{"compound": "baddeleyite (zirconium oxide)", "system": "S_O, charge +3, spin 1/2, on the O site with 3 Zr at a mean 2.09 Å, about C1 symmetry, nucleus: S with 1 O at 1.64 Å and 4 Zr at 2.52 to 3.09 Å, part of the defect and with the most spin", "method": "r2SCAN on HSE06 geometries", "remark": "this charge is never the stable one; the sign means little, as η is near 1", "³³S nuclear quadrupole coupling constant [MHz]": 42.7}
{"compound": "m-hafnium dioxide", "system": "S_O-V_O complex, charge -1, spin 1/2, on the O site with 3 Hf at a mean 2.08 Å and the O site with 3 Hf at a mean 2.08 Å, about C1 symmetry, nucleus: S with 4 Hf at 2.37 to 3.03 Å and 1 O at 2.72 Å, part of the defect, 2.37 Å from the atom with the most spin", "method": "DD-PBE0 on HSE06 geometries", "remark": "this charge is never the stable one", "³³S nuclear quadrupole coupling constant [MHz]": -6.08, "N↑ − N↓ in the atom's Voronoi cell [electrons]": 0.036}